Compound	Symmetry	Case	Functional	Calculated Eg [eV]
SnAu2S2Se	No. 36	-	hybrid DFT (HSE06)	2.22
GaAgFr2F6	No. 225	(111) in-plane biaxial strain of +0.75%	hybrid DFT (HSE06)	4.84
Ga4PAs2Sb	No. 25	-	r2SCAN+D3(BJ)	0.68
PbLi2Br4	No. 12	-	DD-RSH-CAM+SOC	4.47